We ran r2SCAN meta-GGA on a Ga atom (bonded to 4 O; 3.60 Å from the defect) at an O vacancy (charge 0; the missing O was bonded to 2 In, 1 Ga and 1 Zn; nearest metals Zn at 1.5 Å, In at 1.9 Å, Ga at 2.1 Å, In at 3.0 Å and Ga at 3.6 Å) in amorphous InGaZnO4 (cooled at 3 K/ps) (remark: such values missed their lab check; a learned potential made the glass; includes a lasting rearrangement of the glass) and found that its NQCC C_Q for Ga-71 is 19.5 MHz and its EFG tensor asymmetry is 0.45.